{"compound": "CsAgAlF6", "space_group": "C2", "method": "DFT (PBEsol)", "lowest zone-center optical phonon frequency (negative if imaginary) [1/cm]": 25.49}
{"compound": "AsTeS", "space_group": "C2/m", "method": "PET-OMAD-S (machine-learned potential)", "remark": "doubtful: it relaxed to a cell whose proportions differ from the given one's by over 8%", "lowest zone-center optical phonon frequency (negative if imaginary) [1/cm]": 46.20}